First-principles data

PBE0 gives ordered KI<sub>0.5</sub>Cl<sub>0.5</sub> (space group P4/mmm) (remark: doubtful: it includes the strain energy of another functional's geometry) an energy of mixing from KCl and KI in the Fm-3m structure of 50.73 meV/atom.